Computed values

formula, space group, case, method, cell length a [Å], unit-cell parameter b [Å], length of lattice vector c [Å], crystallographic density Dx [g/cm3], ⟨dNN⟩ [Å], shortest bond length from B to its first coordination sphere [Å]
monoclinic CoPt2MnB2, "Cm, monoclinic", +1.2% equibiaxial strain in (001), GGA-PBEsol, 7.590, 4.567, 5.284, 13.59, 2.124, 1.936